Calculated properties

formula & symmetry & case & theory & ΔEf [eV/atom] & experimental value \\
\hline
TiMoCo2Ge2 & I-42d & - & r2SCAN+rVV10 & -0.44 & - \\
W3Ni & P4/nmm & - & r2SCAN meta-GGA & 0.05 & - \\
BaCoN & Cmcm & - & DFT (PBEsol) & -0.46 & - \\
tetragonal In2S3 & - & spin polarisation off & r2SCAN+rVV10 & -0.77 & In2S3 (I41/amd): formation enthalpy -85 kcal/mol, or -0.737 eV/atom (298 K) \\
Hf3O5 & P-1 & - & r2SCAN meta-GGA & -3.50 & - \\
MnFeIn2O6 & P2_1/c & - & r2SCAN meta-GGA & -1.80 & - \\
PdRuMoO6 & Pc & - & r2SCAN meta-GGA & -1.38 & - \\
CrNbRuSe6 & C222_1 & - & r2SCAN+rVV10 & -0.67 & - \\